Calculated properties

alpha-Al2O3 (R-3c), Ga on Al's site next to a vacancy of O, net spin 1 μB at charge +1 and 0 μB at charge 0 by HISS (remark: one charge is never the lowest (negative U); such values missed their lab check) -> structural relaxation energy of the q = +1 state from the atomic positions of the q = 0 state 1.95 eV, Huang-Rhys parameter for charge state +1, from the relaxed geometry of charge state 0 55, ħΩ (charge +1, +1/0 configuration coordinate) 30 meV, structural relaxation energy of the q = 0 state from the atomic positions of the q = +1 state 1.97 eV, Huang-Rhys parameter for charge state 0, from the relaxed geometry of charge state +1 57, ħΩ (charge 0, +1/0 configuration coordinate) 29 meV
anatase-phase TiO2 in which 3 Sb and 1 Li replace Ti atoms in a cell of 16 formula units, most favorable arrangement found, C2 symmetry, no external stress by r2SCAN+rVV10 (remark: not checked against measurements) -> average distance from Ti to its bonded neighbors 1.943 angstrom, effective co-ordination number of titanium 5.8, average distance from Sb to its bonded neighbors 1.967 angstrom, effective co-ordination number of antimony 6, average distance from Li to its bonded neighbors 2.071 angstrom, effective co-ordination number of lithium 5.7
HfO2 (#29), O–O defect pair (O_i–O_i), charge +1, spin 1/2, about C1 symmetry, nucleus: O with 3 Hf at 2.06 to 2.18 Å, 3.36 Å from the atom with the most spin by HSE (remark: this charge is never the stable one; the electron may be partly the host's own) -> isotropic ¹⁷O HFCC -3.80 MHz, anisotropic part b of the ¹⁷O hyperfine interaction (A∥ = a_iso + 2b) -3.43 MHz, ¹⁷O CQ 1.69 MHz, asymmetry parameter of the electric-field-gradient (EFG) tensor 0.89, spin-up minus spin-down electron count in the atom's Voronoi cell 0.019 electrons, spin-up minus spin-down s occupation in the atom's PAW sphere 0.001 electrons
bare Ni(111) substrate, ordered monolayer of the phosphonic acid C11H25O3P (R-PO(OH)2 → RPO3H* + ½ H2, R = undecyl) by optB88-vdW on rev-vdW-DF2 geometries (remark: this kind of calculation missed its lab check) -> grafting density σ with minimum energy per molecule (σ = 3.21, 3.85 or 4.81) 4.81 molecules/nm²
shorted FeCAP made of (111)-oriented Pca21 ZrO2 and Ru(0001) electrodes, 6 cation planes thick, hcp Ru strained to fit the film, abrupt single-domain model, polarization counted from cubic fluorite, with 1/2 O added and 1/2 H added for each outermost cation at its top interface, polarized away from the top interface by r2SCAN+rVV10 (remark: the same calculation in HSE06 missed its lab check) -> electron injection barrier at the electrode from which the polarization points away 1.98 eV, electron barrier height for polarization directed toward the interface 1.91 eV, hole Schottky barrier height with polarization pointing away from the interface 2.40 eV, EF − EV at the interface that the polarisation points towards 2.48 eV
HBr-covered rutile SnO2(110) (0.8 HBr/nm², initially bare), 1.29 nm² surface cell by r2SCAN+rVV10 (remark: sensitive to the slab's thickness) -> average Bader charge, before surface modification, on surface Sn atoms that receive 1 added Br 2.53 e, average Bader charge on surface Sn atoms with 1 added Br, after surface modification 2.46 e, average backbond length to O before the modification for surface Sn bound to 1 of the added Br (intact backbonds only) 2.035 angstrom, mean d(Sn–O) of intact back bonds, post-modification, surface Sn with 1 added Br 2.088 angstrom
ordered Mg0.75Cd0.25Te (#215), Cr atom occupying a Cd lattice site (Cr_Cd), ordered alloy by HSE (remark: spin-orbit coupling matters here, and is left out; less sure for a partly filled d or f shell; the host's gap may be too narrow; this method missed its lab check) -> E(0/+1) - E_VBM 0.28 eV, E_CBM - E(0/+1) 2.47 eV, E(-1/0) - E_VBM 1.88 eV, E_CBM - E(-1/0) 0.88 eV
amorphous ZrO2 network, reaction Zr-O + H2S → Zr-SH + H-O of one molecule with one Zr-O bond, transition-state structure, one representative bond of initial length 2.18 Å between the attacked Zr (bound to 7 O) and the departing O (bound to 3 Zr, at 102° and 103° to the bond) by r2SCAN+rVV10 (remark: a learned potential made the glass; other bonds change too; the attacked bond doesn't fully break; a higher saddle may lie on the way) -> imaginary vibrational frequency with the remaining glass atoms frozen 504 cm⁻¹, separation between the Zr under attack and the departing O 2.19 angstrom, Zr–S_mol distance at the attacked Zr 2.75 angstrom, d(S_molecule–H_transferred) 1.55 angstrom, d(O_leaving–H_transferred) 1.28 angstrom
CH3CH(CH3)NH2 on Al-terminated Ni2Al3(10-11) by optB88-vdW//rev-vdW-DF2 (remark: the same calculation in rev-vdW-DF2 missed its lab check) -> adsorbate binding energy (negative = attractive) -1.40 eV, ΔEf (vs. CH4(g), NH3(g), H2(g)) 0.68 eV
product complex (PC) of the gas-phase protolysis reaction V(N(CH3)2)4 + N2H4 → V(N(CH3)2)3(NH2NH) + HN(CH3)2, doublet spin state by PW6B95-D3(BJ)//ωB97X-D3(BJ) (remark: not checked against measurements) -> H(298 K) − ΣH(free reactants, 298 K) -28.7 kJ/mol
inward diffusion of H at the Al/Ru-terminated RuAl(110) surface, the most weakly bound atom of an adsorbed layer of 10.5 H atoms/nm² (8 per cell), with the others left on the surface, from its most stable site up to 2.15 Å deep to that 2.15 to 4.3 Å deep by rev-vdW-DF2 (remark: not checked against measurements) -> overall activation energy (no ZPE) 0.14 eV, ΔE_ZPE (transition state minus initial state) -0.05 eV, attempt frequency at 300 °C 1e+13 s⁻¹
the reaction MoOCl3* → MoOCl2* + Cl* on Si-terminated Mo5Si3(110) by r2SCAN+rVV10//rev-vdW-DF2 (remark: the same calculation in rev-vdW-DF2 missed its lab check; a bond is so stretched that an adsorbate may be little more than its pieces; the barrier may be too low, as DFT didn't follow the whole path) -> reaction barrier measured from the adsorbed reactant 0.19 eV
O_i in a-In-Zn-O (In:Zn = 2:1), avg. over sites by HISS + transition-state theory with r2SCAN prefactors (remark: a learned potential made the glass; not checked against measurements; it may sooner change its charge at most sites; a lower hop is often missed) -> decimal logarithm of the per-second rate at which the extra oxide ion moves on over the lowest barrier, charge -2, at 100 °C -0.4, decimal logarithm of the per-second rate at which the extra oxide ion moves on over the lowest barrier, charge -2, at 250 °C 3.4, decimal logarithm of the per-second rate at which the extra oxide ion moves on over the lowest barrier, charge -2, at 400 °C 5.6
H2_ad → 2 H_ad on Ir(211) with a preadsorbed O layer of 9.1 atoms nm⁻², surface cell area 1.09 nm² by harmonic transition-state theory on RPBE//rev-vdW-DF2 (remark: a pose with a barely broken bond is lower; an adsorbed state may be short-lived; the layer has a lower arrangement that the search missed; the search may have missed a lower arrangement of the layer; the saddle is mainly another motion than the bond's breaking) -> log10(kf/s⁻¹) at 200 °C 7.8, log10(kf/s⁻¹) at 300 °C 8.5, log10(kf/s⁻¹) at 400 °C 8.9
interstitial Ag in amorphous W39Si23N38, inserted into the largest voids, then relaxed, average over sites by RPBE on r2SCAN geometries (remark: not checked against measurements; a learned potential made the glass; an estimate, as the glass settled further at some sites) -> formation energy in the Ag-rich limit (bulk Ag reference) 1.06 eV
amorphous form of InGaZnO4, O atom (of a hydroxyl; neighbours Ga at 1.91 Å (which has 4 O), Ga at 2.12 Å (5 O); H at 0.967 Å; 0.97 Å from the defect) at interstitial H (charge -1; as a hydroxyl; nearest metals Ga at 2.6 Å, Ga at 2.7 Å, In at 2.9 Å, Ga at 3.0 Å and Ga at 3.4 Å) by r²SCAN (remark: not checked against measurements; a learned potential made the glass; metals trap two of the electrons, and in HSE06 such forms are almost never as stable as charge +1; includes a lasting rearrangement of the glass; without the cell's charged background, about 0.2 eV higher per unit of positive charge; with the core hole its sign may differ) -> O 1s binding energy shift in the initial-state approximation, relative to the O mean in the pristine film 0.47 eV, initial-state ΔBE(O 1s) vs. the same atom without the defect 1.05 eV